compound; symmetry; method; remark; logarithmic volume derivative of the magnetic moment; bulk modulus (K) [GPa]
IrCrSrP2; I-4m2; r2SCAN meta-GGA; -; 0.59; 83.8
Zn3Ce; Cmcm; r2SCAN meta-GGA; -; 1.18; 63.1
ZrSc5; Amm2; r2SCAN meta-GGA; -; 0.30; 61.5
GaCo2Dy6; Immm; r2SCAN meta-GGA; 4f moments left out; 5.98; 56.7
Al5Ru4Co; P4/mmm; r2SCAN meta-GGA; -; 6.62; 207
CoFeP2O7; P1; r²SCAN+U; -; 0.03; 114
layered perovskite RuSr2O4; I4/mmm; r2SCAN meta-GGA; -; 0.12; 145
PtCoSr2N; P4/mmm; r2SCAN meta-GGA; -; 0.75; 75.2